Computed values

According to rev-vdW-DF2//r2SCAN+rVV10, the etch step (*O)3Si(OH) + FNO(g) → (*O)3SiF + OH(NO)(g) (FNO replacing OH) on a-SiO2 with 4.1 OH/nm² (initial d(Si–O) = 1.59, 1.61, 1.64, 1.65 Å at one Si site, 1.45 nm² supercell) (remark: r2SCAN+rVV10 missed its lab check on barriers; a lower path may exist; one patch of a glass that a learned potential made; one site of one small amorphous model; the saddle may be that of another motion; the surface is metastable, as it has a lower form) has an activation barrier (from the adsorbed state) of 0.72 eV, a transition-state energy (relative to the separated reactants) of 0.23 eV, a reverse barrier (from the adsorbed products) of 0.81 eV and an overall barrier (largest rise from any state to a later one, desorption included) of 0.72 eV.

At the PBEsol ΔSCF on r2SCAN+rVV10 geometries level, a Cl atom (bonded to 3 Ir of the surface) of the adsorbed product of the step AlCl3 → AlCl2* + Cl* on clean (111) surface of iridium (adsorbate coverage of 0.98 per nm²) (remark: not checked against measurements; the product may have lower forms) shows a core-level Cl 2p3/2 binding-energy shift (relative to Cl bonded to Al in gaseous AlCl3, after adding the adsorbate-free surface's work function) of -1.91 eV.

At the transition-state theory on r2SCAN+rVV10 level, the reaction C2H2(g) → C2H2* (addition to dangling bonds; one C atom bonds to each site) at two neighbouring atoms of a step's edge (bare Si and bare Si) on otherwise H-covered 4H-SiC(000-1) with bilayer steps (2.62 nm² cell) (remark: this method missed its lab check on barriers; a spin crossing wasn't calculated; a structure isn't fully relaxed; its electronic state is in doubt) shows a log10 of the rate of crossing the barrier in s⁻¹ (from the gas at 1 Torr, per free site, 1100 °C) of 4.5, a log10 of the rate of crossing the barrier in s⁻¹ (from the gas at 1 Torr, per free site, 1350 °C) of 4.5 and a log10 of the rate of crossing the barrier in s⁻¹ (from the gas at 1 Torr, per free site, 1600 °C) of 4.5.

At the r2SCAN+rVV10//rev-vdW-DF2 level, the reaction MoO2Br2* + AlH2* → AlH2Br* + MoO2Br* on Mo(110) (remark: the same calculation in rev-vdW-DF2 missed its lab check; only an estimate, as no saddle converged) shows an activation barrier from the separately adsorbed reactants of 0.86 eV.

At the ωB97M-V//ωB97X-D3(BJ) level, gaseous CH3CH2OSi(OCH2CH3)CH2CH2CH2NH2 (remark: not checked against measurements) shows an adiabatic ionization energy (the cation is rearranged) of 3.59 eV.

According to optB88-vdW//rev-vdW-DF2, CH2CHCH on Si-terminated hexagonal MoSi2(10-11) (remark: the same calculation in rev-vdW-DF2 missed its lab check) has a formation energy (against CH4(g) and H2(g)) of 2.39 eV.

At the optB88-vdW//r2SCAN+rVV10 level, the reaction N-H* + WCl5 → N-WCl4* + HCl at a full inhibitor layer of acetic acid (bound by AcOH + NH2* → C2H3O2* + NH3; 4.3 per nm²), less one molecule per cell, on amorphous Si3N4 with 4.3 NH2 and 4.3 NH per nm² (1.16 nm² cell) (remark: not checked against measurements; its edge-sharing tetrahedra may be unusually reactive; one patch of a glass that a learned potential made; the slab has a lower form) shows a reaction energy (from the separated reactants to the separated products) of -0.59 eV.

At the DD-PBE0 on HSE06 geometries level, the Fe-In pair (Fe_i–In_Si) in c-silicon (charge +1, spin 2, about Cs symmetry, nucleus: Si with 4 Si at 2.36 Å, 5.93 Å from the atom with the most spin, mean of 2 alike) shows a net spin on the atom (in its Voronoi cell) of 0.022 electrons.

According to r2SCAN with semicore states, a Ga atom (bonded to 5 O at 1.85 to 2.03 Å) in amorphous indium gallium oxide with an atomic In:Ga ratio of 1:2 (no defects, quench #2) (remark: such values missed their lab check; a learned potential made the glass; the sign means little, as η is near 1) has a quadrupole coupling C_Q of ⁷¹Ga of 10.0 MHz.

At the HSE06 ΔSCF on r2SCAN+rVV10 geometries level, a C atom (bonded to 3 H and N; one of 2 alike) of intact adsorbed HNMe2 on hydroxylated monoclinic HfO2(-111) surface (2.3 terminal OH/nm², 2.3 bridging OH/nm²) (adsorbate coverage of 0.76 per nm²) (remark: its lab check passed, but had no case like this) shows a core-level C 1s binding energy (from the vacuum level of the adsorbate-free surface, calibrated to one measured line) of 290.66 eV.

At the LC-ωPBE-D3(BJ)/SMD//B3LYP-D4 level, the aqueous cleavage of the In-N bond of In(OH)2(H2O)-NH2 (a cluster model of InN) by HF (3 further explicit waters, etchant at 1 mol/L, a path on which the metal first binds the new group) (remark: this method missed its lab check; the metal has fewer neighbors than in many solids, so may react far more easily than its film; the metal may hold too few waters; ωB97M-V's barriers on metals are below measured ones) shows a Gibbs energy barrier at 25 °C (largest rise from the reactants or any minimum reached first) of 50.8 kJ/mol and a log10 of the Eyring rate per bond in s⁻¹ (25 °C, 1 mol/L of etchant) of 3.9.

According to DD-PBE0 on HSE06 geometries, a Li-on-Zn substitution in IGZO (InGaZnO4) in #10 (Ga and Zn ordered in rows, charge 0, spin 1/2, about C1 symmetry, nucleus: O with 1 Li at 1.95 Å and 3 In at 2.13 to 2.14 Å, 2.84 Å from the atom with the most spin) has an isotropic ¹⁷O hyperfine coupling a of -6.04 MHz, an axial ¹⁷O hyperfine coupling b (A∥ = a + 2b) of -6.05 MHz, a quadrupole coupling eQVzz/h of ¹⁷O of 2.73 MHz and a net spin on the atom (in its Voronoi cell) of 0.033 electrons.